Simulation summary

Formula	Functional	Result
oxygen on Y(0001) at -3% strain	r2SCAN (VASP)	Ead of O at 1/4 ML coverage -6.45 eV; ΔWF at 1/4 ML coverage 0.21 eV; perpendicular O vibrational frequency at 1/4 ML 252 cm⁻¹
O/Ir/Os/Ir(111)	PET-MAD (a learned potential)	Ead of O at 1/4 ML coverage -2.56 eV; ΔE_ads(O, 1/4 → 1/2 ML) -2.06 eV; differential O adsorption energy from 1/2 to 1 ML -0.505 eV; perpendicular O vibrational frequency at 1/4 ML 484 cm⁻¹
atomic oxygen on an Al monolayer on Ag/Al(111) at a strain of +7%	BEEF-vdW (VASP, free layers: 2, k points: 12, layers: 4)	Ead of O at 1/4 ML coverage -4.20 eV; ΔE_ads(O, 1/4 → 1/2 ML) -4.51 eV
oxygen on Cu(111)	BEEF-vdW (Quantum ESPRESSO)	Ead of O at 1/4 ML coverage -1.44 eV; ΔE_ads(O, 1/4 → 1/2 ML) -0.135 eV; ΔWF at 1/4 ML coverage 1.04 eV
O/Nb/Al/Nb(110)	PET-MAD (a learned potential)	Ead of O at 1/4 ML coverage -6.03 eV; ΔE_ads(O, 1/4 → 1/2 ML) -5.68 eV; differential O adsorption energy from 1/2 to 1 ML -4.88 eV; perpendicular O vibrational frequency at 1/4 ML 492 cm⁻¹
oxygen on -4.9%-strained Re_ML/Ir/Pd(111)	RPA (VASP)	Ead of O at 1/4 ML coverage -3.12 eV
atomic oxygen on a Pt monolayer on Ir/Pt(111) at a strain of -2%	r2SCAN (VASP, four layers)	Ead of O at 1/4 ML coverage -0.91 eV; ΔE_ads(O, 1/4 → 1/2 ML) -0.354 eV; ΔWF at 1/4 ML coverage 0.34 eV; perpendicular O vibrational frequency at 1/4 ML 475 cm⁻¹
oxygen on -0.5%-strained Pd_ML/Rh(111)	PET-MAD (a learned potential)	Ead of O at 1/4 ML coverage -1.82 eV; ΔE_ads(O, 1/4 → 1/2 ML) -1.08 eV; differential O adsorption energy from 1/2 to 1 ML 0.364 eV; perpendicular O vibrational frequency at 1/4 ML 481 cm⁻¹